{"formula": "CoNbP", "sg": "#157", "case": "neutral phosphorus vacancy defect (9-fold site), simulation box of 27 atoms", "xc": "DFT-HSE06", "near-Fermi-level density of states (DOS, window half-width ≈ 0.4 eV) [states/eV per atom]": 0.360}
{"formula": "Pt3Al", "sg": "I4/mcm", "case": "Mo substituting for Al, 1 in 8", "xc": "TM", "near-Fermi-level density of states (DOS, window half-width ≈ 0.4 eV) [states/eV per atom]": 0.526}
{"formula": "Ni6CuIn5", "sg": "P-6m2", "case": "Zn substituting for In (site 2 of 4), 1 in 15", "xc": "BEEF-vdW", "near-Fermi-level density of states (DOS, window half-width ≈ 0.4 eV) [states/eV per atom]": 0.607}
{"formula": "9R-barium ruthenate", "xc": "HISS", "near-Fermi-level density of states (DOS, window half-width ≈ 0.4 eV) [states/eV per atom]": 0.264}